First-principles data

formula  space group  functional  bulk elastic modulus [GPa]
YBiGaSbO7  Ima2  r2SCAN  153
Ta2O3F3  I213, no. 199  PBEsol  133
Zr4In2N  I41/amd  r2SCAN  123
Li2MgSe2  R3m, no. 160  r2SCAN+rVV10  36